DFT results

compound, case, theory, remark, result
the gas-phase dissociation GaF2(OH) → GaF(OH) + F, -, CCSD(T)//ωB97X-D3(BJ), not checked against measurements, ΔE_diss(0 K) 5.35 eV
gas-phase reaction Sb(OiPr)3 → SbH(OiPr)2 + Me2CO, -, CCSD(T)//PBE0-D3(BJ), not checked against measurements, single-step barrier height in enthalpy at 298 K 173.4 kJ/mol
aqueous cleavage of the Si-H bond of Si(BH3⁻)(SiH3)(OH)-H (a cluster model of silicon with boron) by HF, "explicit solvation by 3 further H2O, 1 mol dm⁻³ etchant, by an associative mechanism", DLPNO-CCSD(T)/CBS//B3LYP-D4 plus ωB97M-V/SMD solvation, this method missed its lab check, "free energy of the pre-reaction complex with respect to the isolated reactants at 25 °C 23.5 kJ/mol; G_rel of the Si–F bond-forming, H-transfer transition state TS1 (25 °C, zero at separated reactants) 101.4 kJ/mol; Gibbs free energy of the intermediate (adduct) relative to the separated reactants at 25 °C 96.8 kJ/mol; Gibbs energy ΔG of the second TS (silicon–hydrogen bond cleavage and 3 hydrogen transfers) relative to the separate reactants at 25 °C 123.3 kJ/mol; Gibbs free energy change from the separated reactants to the product complex at 25 °C -79.1 kJ/mol"
aqueous-phase [MoO3(OH)]−, "tetrahedral shape, 2S + 1 = 1", ωB97M-V/SMD//B3LYP-D4 with no outer waters, -, partial charge on Mo from IAO population analysis 1.88 e; IAO atomic charge averaged over the oxo O atoms -0.81 e; net charge of the coordinated OH group in the intrinsic atomic orbital basis -0.45 e; most positive H atomic charge (IAO) 0.415 e